First-principles data

We ran HSE on one extra water molecule, undissociated or as two hydroxyl groups, in amorphous Ga-Zn oxide with Ga:Zn = 1:2 (at a site beside a void where it rests at charge 0 as two hydroxyls, with O bonded to Ga at 1.86 Å, Ga at 1.88 Å, and O bonded to Zn at 2.01 Å, Zn at 2.06 Å, Zn at 2.07 Å) (remark: a learned potential made the glass; not checked against measurements, and a related check on crystals missed; one site in one model; includes a lasting rearrangement of the glass) and found that its energy of two hydroxyls relative to the intact molecule is -0.23 eV.

We ran r²SCAN on one extra water molecule, undissociated or as two hydroxyl groups, in amorphous Ga-Zn oxide with Ga:Zn = 1:1 (mean over sites beside voids) (remark: a learned potential made the glass; not checked against measurements, and a related check on crystals missed) and found that its energy of two hydroxyls relative to the intact molecule is -0.34 eV.